Calculated properties

[ωB97X-D3(BJ)] ligand-exchange pathway from RuF5 + AlCl3 to RuClF4 + AlCl2F in the gas phase: new Ru–Cl bond length in the first product = 2.14 Å, Ru-Cl Mayer BO (bond formed, product 1) = 1.23, Hirshfeld charge q(Ru) in the first product = 0.91 e, r(Al–F) for the bond formed in the second product = 1.64 Å, Mayer bond order of the new Al-F bond in the second product = 1.15, charge on the aluminum centre in the second product by Hirshfeld partitioning = 0.64 e